Computed values

Calculations on a Ga vacancy near the interface of Al2O3 on As-terminated In0.5Ga0.5As(001) (8.3 Å into the In0.5Ga0.5As from interface 1, the upper As-terminated (001) face of In0.5Ga0.5As against Al2O3, at a site bonded to 4 As) with HISS (remark: one site in one model; the defect moves or rebonds away from this site; not converged with the cell's size; a broken-symmetry spin state; the same calculation in HSE06 missed its lab check) yield an effective U for charge state 0 of -0.33 eV and an effective U for charge state -1 of -0.43 eV.